Simulation summary

[LAK on r²SCAN geometries] a-InGaZnO₄ (cooling rate 3 K/ps), Zn atom (bonded to 4 O at 1.92 to 2.06 Å), non-defective cell, melt-quench realization 5 (remark: such values missed their lab check; a learned potential made the glass): zinc-67 quadrupolar coupling C_Q = 25.2 MHz
[optB88-vdW//r²SCAN+rVV10] methylated amorphous SiO₂ as a model for SiOCH, with 2.8 Si–CH₃ nm⁻² and 1.4 OH nm⁻², reaction O-H* + Ru(dmbd)(CO)3 → O-Ru(CO)3(dmbd·H)* (Ru(dmbd)(CO)3 = tricarbonyl(2,3-dimethylbutadiene)ruthenium) at a full inhibitor layer of acetic acid (bound by AcOH + OH* → C2H3O2* + H2O; 0.7 per nm²), 1.45 nm² of surface per supercell (remark: not checked against measurements; one patch of a glass that a learned potential made; the slab may have a lower form): energy of the adsorbed products relative to the separated reactants = 1.26 eV
[DFT-LDA] w-Ga₀.₇₅Sc₀.₂₅N:Y with Y at 8.33% of cation sites, stress-free, Ga₃₂Sc₁₂Y₄N₄₈ SQS supercell, one configuration, monodomain (remark: not checked against measurements): piezoelectric stress constant e33 = 2.07 C/m², piezoelectric stress constant e31 = -0.60 C/m², piezoelectric stress constant e15 = -0.31 C/m², e31,f piezoelectric coefficient of a substrate-clamped film = -1.76 C/m²
[rev-vdW-DF2] Ru(C2H4)Cl3 adsorbed on Ru(0001) (remark: this method missed its lab check; some starts fell apart, so it may be short-lived): formation energy relative to Ru(s), CH₄(g), HCl(g) and H₂(g) = -1.96 eV
[r²SCAN+rVV10//rev-vdW-DF2] dissociation of adsorbed CH₃CH into adsorbed CH₃C and H on Mo(110) (remark: the same calculation in rev-vdW-DF2 missed its lab check): activation energy from the adsorbed reactant = 0.17 eV
[r²SCAN-D4//ωB97X-D3(BJ)] gas-phase Co(SiH₃)(CO) fragmentation yielding Co(CO) and SiH₃ (remark: not checked against measurements): bond cleavage energy at 0 K = 2.53 eV